First-principles data

- low-density a-InGaZnO$_{4}$ (ρ = 5.24 g/cm³), O atom (bonded to 2 In and 1 Ga; 2.79 Å from the defect) at an O vacancy holding one H (charge -1; as H on metal; the missing O was bonded to 2 Ga and 1 Zn; nearest metals Zn at 1.5 Å, Ga at 1.7 Å, Ga at 2.1 Å, In at 3.3 Å and In at 3.8 Å): DFT (r2SCAN) (remark: not checked against measurements; a learned potential made the glass; metals trap two of the electrons, and in HSE06 such forms are almost never as stable as charge +1; without the cell's charged background, about 0.2 eV higher per unit of positive charge; with the core hole its sign may differ) ΔE$_{B}$(O 1s, initial state) with respect to the pristine-film O average -0.40 eV, initial-state ΔBE(O 1s) vs. the same atom without the defect -0.43 eV
- gaseous WH2F4⁻, doublet, anion of: tetrafluorodihydridotungsten: ωB97X-D3(BJ) stockholder (Hirshfeld) charge on W 0.46 e, Hirshfeld charge on each H atom -0.12 e, lowest F Hirshfeld atomic charge -0.31 e, most positive Hirshfeld charge on a single F atom -0.30 e, Hirshfeld spin population ρ$_{spin}$(W) 0.83, Hirshfeld spin population on each H atom 0.01
- Ge monolayer on Si(001)-(2×1), bare except at the reaction site, reaction SiH2* → Si* + H2(g) (elimination from an adsorbed fragment; the group's H leaves with one of its own H atoms) bridging the two atoms of one dimer (Ge and Ge), 2.36 nm² surface cell: r2SCAN+rVV10 (remark: not checked against measurements; a higher saddle may lie on the way) activation energy E$_{a}$ 1.74 eV, barrier for the back reaction of the adsorbed products 0.28 eV
- W(110), with half a layer of O in threefold hollows (2×1), reaction H2 → H* + H* (with one H going to the surface's O), 1.13 nm² cell: RPBE//r2SCAN+rVV10 (remark: r2SCAN+rVV10 missed its lab check on barriers; a lower path may exist) transition-state energy relative to the adsorbed state 1.15 eV, energy of the transition state with respect to the separated reactants 1.17 eV
- diamond cubic elemental silicon, interstitial Ru atom (Ru$_{i}$), charge -1, spin 1/2, about D2d symmetry, nucleus: Si with 4 Si at 2.35 to 2.36 Å, 4.48 Å from the atom with the most spin, mean of 4 alike: DD-PBE0 on HSE06 geometries spin-up minus spin-down electron count in the atom's Voronoi cell 0.002 electrons
- pristine Ru(0001), reaction Hf(NMe2)4 → C8H23HfN4* + H* (by C-H scission; Hf(NMe2)4 = tetrakis(dimethylamido)hafnium) at a full inhibitor layer of pyridine (bound by pyridine → pyridine*; 2.5 per nm²), 1.57 nm² supercell: r2SCAN+rVV10 (remark: not checked against measurements; an unconfirmed saddle; the inhibitors move aside, over an unknown barrier) energy of the transition state with respect to the separated reactants 0.12 eV, transition-state energy relative to the adsorbed state 1.08 eV, inhibitor-induced shift in transition-state energy (inhibited minus uninhibited surface, each at its best site) 3.69 eV
- Y-substituted wurtzite Al$_{0.67}$Sc$_{0.33}$N (16.7% cation-site substitution), (0001) layer biaxially strained by +2%, one Al$_{24}$Sc$_{16}$Y$_{8}$N$_{48}$ quasirandom cell, no configurational averaging: r2SCAN+rVV10 average QTAIM atomic charge of Al 2.48 e, average QTAIM atomic charge of Sc 1.89 e, average QTAIM atomic charge of Y 1.97 e, average QTAIM atomic charge of N -2.20 e
- freestanding HfO$_{2}$ membrane with (001) faces and 6 cation layers, derived from the monoclinic P21/c polymorph, adsorbate density 1 H$_{2}$O/26 Å² on each face: r2SCAN+rVV10 (remark: not checked against measurements; sensitive to the arrangement of H) absolute difference in E$_{vac}$ between the top and bottom surfaces 0.00 eV, ionisation energy change ΔIE from the bare film (bulk band-edge reference, two-face average) -0.67 eV
- SiH3(NMe2) adsorbed on bare α-quartz SiO2(0001), closed by siloxane bridges, coverage 0.70 per nm², intact: RPBE-D3//r2SCAN+rVV10 (remark: not checked against measurements) adsorption energy E$_{ads}$ (negative = exothermic) -0.42 eV
- aqueous ligand substitution [MoF$_{5}$(H$_{2}$O)]⁻ + F⁻ → [MoF$_{6}$]²⁻ + H$_{2}$O: LC-ωPBE-D3(BJ)/SMD//B3LYP-D4 with no outer waters (remark: the same calculation in ωB97M-V/SMD missed its lab check; the method's mean absolute error on like measurements is 8.8 log units) log10 K$_{assoc}$ at T = 25 °C 13.8
- TiO$_{2}$ in the rutile structure with Si occupying 1 of the Ti sites in 8 formula units, stress-free, space group C2/m, the ideal rutile cell's axes a ≤ b, single domain at 0 K and fixed strain: DFT-PBEsol (remark: the same calculation in r2SCAN+rVV10 missed its lab check; undoped rutile TiO2 comes out much too soft) directionally averaged static relative permittivity ε$_{r}$ 109, zero-frequency relative permittivity along a 89.0, static permittivity in the b direction 89.0, static dielectric constant along c 149
- N dangling bond (backed by three Ga) near the interface of SiO$_{2}$ on the polar faces of GaN, 1.0 Å into the GaN from interface 2, the N face, (000-1), of GaN against SiO2, total charge 0, reaction: among the atoms of N-H + H′2, a step that breaks H-H and forms N-H and Si-H: HISS (remark: one path at one site in one model; not checked against measurements) reaction energy (negative = exothermic) -0.04 eV
- the gas-phase dissociative ionization e⁻ + HfOCl2 → HfCl2⁺ + O + 2 e⁻: CCSD(T)//ωB97X-D3(BJ) (remark: not checked against measurements) thermochemical threshold at 0 K 14.86 eV
- alpha-Al2O3 (R-3c), Cr on Al's site, net spin 1 μB at charge +2 and 2 μB at charge +1: DD-r2SCAN (remark: such values missed their lab check) energy released on relaxing charge state +2 from the equilibrium geometry of charge state +1 to its own 1.13 eV, Huang–Rhys factor on the q = +2 potential energy surface, starting from the q = +1 structure 15, effective phonon energy ħΩ in charge state +2, along the +2/+1 configuration coordinate 65 meV, energy released on relaxing charge state +1 from the equilibrium geometry of charge state +2 to its own 1.36 eV, Huang–Rhys factor on the q = +1 potential energy surface, starting from the q = +2 structure 19, effective phonon energy ħΩ in charge state +1, along the +2/+1 configuration coordinate 62 meV
- Ti$_{2}$PbC (P6$_{3}$/mmc, hexagonal), monocrystalline with (10$\bar{1}$0) top facet, current flow in the plane of that facet and normal to [$\bar{1}$2$\bar{1}$0], zero surface specularity: r2SCAN + a Boltzmann size-effect model (remark: not checked against measurements; its bulk resistivity comes from a calculation that missed its lab check) square-wire resistivity at 295 K and 5 nm linewidth 116 micro-ohm cm, square-wire resistivity at 295 K and 10 nm linewidth 87.9 micro-ohm cm, square-wire resistivity at 295 K and 20 nm linewidth 72.5 micro-ohm cm
- Mo (molybdenum) (Im$\bar{3}$m, cubic), under hydrostatic tension: DFT (r2SCAN) (remark: past the first instability in r2SCAN) dilatation (V − V$_{0}$)/V$_{0}$ at mean linear strain ε$_{m}$ = 6% 19.1 %, dilatation (V − V$_{0}$)/V$_{0}$ at mean linear strain ε$_{m}$ = 8% 26.0 %, dilatation (V − V$_{0}$)/V$_{0}$ at mean linear strain ε$_{m}$ = 10% 33.1 %, dilatation (V − V$_{0}$)/V$_{0}$ at mean linear strain ε$_{m}$ = 12% 40.5 %, dilatation (V − V$_{0}$)/V$_{0}$ at mean linear strain ε$_{m}$ = 14% 48.2 %, dilatation (V − V$_{0}$)/V$_{0}$ at mean linear strain ε$_{m}$ = 16% 56.1 %
- free pair of neutral helium and krypton atoms, lowest-lying state found, classical elastic scattering, repulsive part of the interaction, Kr initially at rest, vs. He lab kinetic energy: scalar-relativistic r2SCAN (remark: this method missed its lab check on noble gases' repulsion below 80 eV) S$_{n}$ at 105 eV 15.0 eV Å², S$_{n}$ at 314 eV 20.9 eV Å², S$_{n}$ at 1048 eV 25.2 eV Å², S$_{n}$ at 3143 eV 26.5 eV Å²
- bare Ge(100) in the p(2×2) buckled-dimer reconstruction, F atom (bonded to Ge of the surface; one of 3 alike) of reacted ClF3 (split into Cl (on Ge) and 3 × F (on Ge)), θ = 0.78 nm⁻²: PBEsol ΔSCF on r2SCAN+rVV10 geometries (remark: other products may be lower) F 1s XPS binding energy referred to the vacuum level of the surface before adsorption and calibrated to a single measured peak 688.78 eV
- 2L-PtSe$_{2}$ (antiparallel, AbC AcB → AbC BaC sliding), compressive normal stress of 2 GPa across the layers, letters run bottom to top, capital letters denote anions: rev-vdW-DF2 (remark: not checked against measurements) lattice constant (fixed at the monolayer value) 3.713 Å, electrostatic potential step change (top − bottom, in vacuum) -214.7 mV, switchable out-of-plane polarization P_2D (half the absolute change in dipole per area) 0.950 pC/m, monolayer C$_{11}$^2D 71.7 N/m, monolayer C$_{12}$^2D 19.9 N/m
- initially bare Rh(111), after adsorbing 8.0 H per nm², 0.75 nm² cell: r2SCAN+rVV10 (remark: from a provisional projection; its electronic state is in doubt; r2SCAN+rVV10's magnetism here may be an artefact) mean ICOHP of the intact Rh–Rh back bonds before modification, for surface Rh bonded to 1 H of the added atoms -1.27 eV, mean ICOHP per intact Rh–Rh back bond in the modified surface, surface Rh carrying 1 added H -1.21 eV
- the reaction SiH3CH3* → SiH2CH3* + H* on Ni/Si-terminated NiSi(111): rev-vdW-DF2 (remark: this method missed its lab check) reaction barrier measured from the adsorbed reactant 0.18 eV, transition-state energy referenced to the vapour-phase reactant -0.20 eV
- Co-for-Si substitution at the CSL interface of B20 CoSi(001) and TiN(111) (N-terminated), one antisite atom per 1.15 nm², 6:15 coincidence of surface cells, 0° rotation, TiN strained by 1.5% and -2.4%: DFT-PBEsol (remark: the same calculation in r2SCAN missed its lab check; an idealized interface, with no sites tried inside the TiN; the interface was relaxed in a higher electronic state) per-antisite change in the ideal work of separation (Rice–Wang), TiN fracture surface, negative if embrittling 0.96 eV
- bilayer of WSSe (Se-W-S from the bottom) on MoSSe (Se-Mo-S from the bottom) in AbA BaB stacking, atomic planes listed from the bottom, A/B/C for anions, layers strained to share one in-plane unit cell: HSE06 on r2SCAN+rVV10 geometries (remark: not checked against measurements) E$_{v}$(Γ) vs. top-surface vacuum level -6.144 eV, proportion of the valence-band-edge state localised in layer 1 from the bottom 13 %, proportion of the valence-band-edge state localised in layer 2 from the bottom 87 %, CBM at K vs. vacuum (top surface) -5.079 eV, layer-projected weight of the conduction band minimum (CBM) on layer 1 from the bottom 100 %, layer-projected weight of the conduction band minimum (CBM) on layer 2 from the bottom 0.00 %
- tricarbonyl(1,3-cyclohexadiene)ruthenium adsorbed on bare TiN(100), coverage 0.86 per nm², intact: vdW-DF2 (remark: the same calculation in r2SCAN+rVV10 missed its lab check) adsorption energy E$_{ads}$ (negative = exothermic) -0.87 eV